DFT results

AM05 run on BaTl2S2Se2 in Cccm (remark: doubtful: it includes the strain energy of another functional's geometry) finished: energy of formation = -0.72 eV per atom
PBEsol run on CuGe2La2Ni in P-6m2 finished: energy of formation = -0.70 eV per atom
optPBE-vdW run on CaMnPtSi2 in I-4m2 finished: energy of formation = -0.66 eV per atom
r2SCAN+rVV10 run on PtS6SnTa in Cm finished: energy of formation = -0.72 eV per atom